DFT results

When BeGeAsP [Cc] is calculated with r²SCAN, the lattice contribution to the thermal conductivity along a at 300 K (Boltzmann transport, r2SCAN functional) is 47.15 W m-1 K-1, the lattice thermal conductivity along the b axis at 300 K (BTE, r2SCAN) is 46.98 W m-1 K-1, the κL,c(300 K) from DFT (r2SCAN) + phonon BTE is 50.59 W m-1 K-1, the mean free path above which phonons carry half of the heat at 300 K (Boltzmann transport, r²SCAN) is 425.4 nm, the isotopically pure average lattice thermal conductivity at 300 K (r2SCAN, BTE) is 52.14 W m-1 K-1 and the proportion of heat-carrying phonon scattering due to four-phonon interactions in an r2SCAN BTE calculation at 300 K is 5.1 %.
When NaTa3O8 [P21/c] is calculated with r²SCAN, the lattice contribution to the thermal conductivity along a at 300 K (Boltzmann transport, r2SCAN functional) is 3.16 W m-1 K-1, the lattice thermal conductivity along the b axis at 300 K (BTE, r2SCAN) is 4.96 W m-1 K-1, the κL,c(300 K) from DFT (r2SCAN) + phonon BTE is 2.81 W m-1 K-1, the mean free path above which phonons carry half of the heat at 300 K (Boltzmann transport, r²SCAN) is 36.5 nm, the isotopically pure average lattice thermal conductivity at 300 K (r2SCAN, BTE) is 3.59 W m-1 K-1 and the proportion of heat-carrying phonon scattering due to four-phonon interactions in an r2SCAN BTE calculation at 300 K is 4.9 %.
We ran r2SCAN+rVV10 on VLiCl4 [C2/m, No. 12] (remark: without scattering by spins) and found that its lattice contribution to the thermal conductivity along a at 300 K (Boltzmann transport, r2SCAN functional) is 1.19 W m-1 K-1, its lattice thermal conductivity along the b axis at 300 K (BTE, r2SCAN) is 6.01 W m-1 K-1, its κL,c(300 K) from DFT (r2SCAN) + phonon BTE is 2.24 W m-1 K-1, its isotopically pure average lattice thermal conductivity at 300 K (r2SCAN, BTE) is 3.07 W m-1 K-1 and its r2SCAN-BTE phonon thermal conductivity at 300 K, maximised over all directions is 6.01 W m-1 K-1.
We ran r²SCAN on AcOF [F-43m, No. 216] and found that its lattice contribution to the thermal conductivity along a at 300 K (Boltzmann transport, r2SCAN functional) is 12.19 W m-1 K-1, its lattice thermal conductivity along the b axis at 300 K (BTE, r2SCAN) is 12.19 W m-1 K-1, its κL,c(300 K) from DFT (r2SCAN) + phonon BTE is 12.19 W m-1 K-1, its mean free path above which phonons carry half of the heat at 300 K (Boltzmann transport, r²SCAN) is 50.3 nm, its isotopically pure average lattice thermal conductivity at 300 K (r2SCAN, BTE) is 12.19 W m-1 K-1 and its proportion of heat-carrying phonon scattering due to four-phonon interactions in an r2SCAN BTE calculation at 300 K is 6.0 %.
When Cr2Ba3Se6 [R-3c, No. 167] is calculated with r²SCAN (remark: without scattering by spins), the lattice contribution to the thermal conductivity along a at 300 K (Boltzmann transport, r2SCAN functional) is 1.13 W m-1 K-1, the lattice thermal conductivity along the b axis at 300 K (BTE, r2SCAN) is 1.13 W m-1 K-1, the κL,c(300 K) from DFT (r2SCAN) + phonon BTE is 1.51 W m-1 K-1, the isotopically pure average lattice thermal conductivity at 300 K (r2SCAN, BTE) is 1.27 W m-1 K-1 and the r2SCAN-BTE phonon thermal conductivity at 300 K, maximised over all directions is 1.51 W m-1 K-1.
Measurements on B (β, R-3m) find a thermal conductivity of 0.27 W/(cm K), or 27 W/(m K) (single crystal, 290 K, averaged over crystal directions). We ran r²SCAN on alpha-B [R-3m] and found that its lattice contribution to the thermal conductivity along a at 300 K (Boltzmann transport, r2SCAN functional) is 88.76 W m-1 K-1, its lattice thermal conductivity along the b axis at 300 K (BTE, r2SCAN) is 88.76 W m-1 K-1, its κL,c(300 K) from DFT (r2SCAN) + phonon BTE is 172.01 W m-1 K-1, its mean free path above which phonons carry half of the heat at 300 K (Boltzmann transport, r²SCAN) is 253.8 nm, its isotopically pure average lattice thermal conductivity at 300 K (r2SCAN, BTE) is 136.02 W m-1 K-1 and its proportion of heat-carrying phonon scattering due to four-phonon interactions in an r2SCAN BTE calculation at 300 K is 1.4 %.
We ran r²SCAN on orthorhombic ZnGeN2 and found that its lattice contribution to the thermal conductivity along a at 300 K (Boltzmann transport, r2SCAN functional) is 61.88 W m-1 K-1, its lattice thermal conductivity along the b axis at 300 K (BTE, r2SCAN) is 63.81 W m-1 K-1, its κL,c(300 K) from DFT (r2SCAN) + phonon BTE is 66.16 W m-1 K-1, its mean free path above which phonons carry half of the heat at 300 K (Boltzmann transport, r²SCAN) is 466.9 nm, its isotopically pure average lattice thermal conductivity at 300 K (r2SCAN, BTE) is 69.02 W m-1 K-1 and its proportion of heat-carrying phonon scattering due to four-phonon interactions in an r2SCAN BTE calculation at 300 K is 3.8 %.
When CrIn3Mg2S8 [R-3m, No. 166] is calculated with r²SCAN (remark: without scattering by spins), the lattice contribution to the thermal conductivity along a at 300 K (Boltzmann transport, r2SCAN functional) is 7.40 W m-1 K-1, the lattice thermal conductivity along the b axis at 300 K (BTE, r2SCAN) is 7.40 W m-1 K-1, the κL,c(300 K) from DFT (r2SCAN) + phonon BTE is 7.24 W m-1 K-1, the isotopically pure average lattice thermal conductivity at 300 K (r2SCAN, BTE) is 7.37 W m-1 K-1 and the r2SCAN-BTE phonon thermal conductivity at 300 K, maximised over all directions is 7.40 W m-1 K-1.